Simulation summary

Calculations on orthorhombic PbTmCuSe3 (Pnma) with r2SCAN meta-GGA yield a mean atomic volume of 23.8 Å^3/atom.
With r2SCAN meta-GGA, we obtain for trigonal Ag5Bi2O6 (P-31m) a bulk modulus under hydrostatic loading of 99.4 GPa.
Calculations on orthorhombic Re2O5(SO4)2 (Pbcm) with r2SCAN+rVV10 yield a conduction-band effective mass of 5.50 m₀.
Calculations on tetragonal Sc4Mg3Pd (P4/mmm) with r2SCAN meta-GGA yield a NN Sc–Pd separation of 2.88 angstrom and a NN Sc–Mg separation of 3.09 angstrom.
Calculations on trigonal CuPdAsO6 (P-31c) with r2SCAN meta-GGA yield a heat of formation of -0.75 eV per atom.
Calculations on triclinic Ni(N2H5)2(SO4)2 (P-1) with r2SCAN+U+rVV10 yield a stiffness matrix element C45 of 1.9 GPa, a stiffness matrix element C46 of 4.9 GPa and a stiffness matrix element C56 of 4.1 GPa.
Calculations on Sc2ZnSn (P4/mmm) with r2SCAN meta-GGA yield a DOS at the Fermi level (SOC included) of 0.57 per eV per atom.
With r2SCAN meta-GGA, we obtain for trigonal SrAgAlF6 (P-31c) a hull distance of 71 meV per atom, a crystal binding energy relative to isolated atoms of 4.85 eV per atom and a mass density of 4.49 g cm⁻³.